Simulation summary

Ti5NbCN5 in P3m1, no. 156, neutral V_{Ti} defect (site 5 of 5), 48-atom cell
functional: HSE
density of electronic states g(E) within roughly 0.4 eV on either side of the Fermi level: 0.268 states/eV per atom

Ag3Cu3Al in R3m, no. 160, In_{Ag} defect (site 3 of 3), 1 in 12
functional: AM05
density of electronic states g(E) within roughly 0.4 eV on either side of the Fermi level: 0.296 states/eV per atom

Mn6ZnGeN2 in P4/mmm, no. 123, neutral Zn_{Ge} defect, 40-atom cell
functional: r²SCAN+rVV10
density of electronic states g(E) within roughly 0.4 eV on either side of the Fermi level: 0.493 states/eV per atom
spin polarisation of the electronic states near the Fermi level: -52.51 %
net spin magnetisation per cell: 82.22 μB
maximum atom-resolved spin moment: 3.283 μB

La13Zn2 in P-1, no. 2, neutral V_{Zn} defect, 30-atom cell
functional: r²SCAN
density of electronic states g(E) within roughly 0.4 eV on either side of the Fermi level: 1.373 states/eV per atom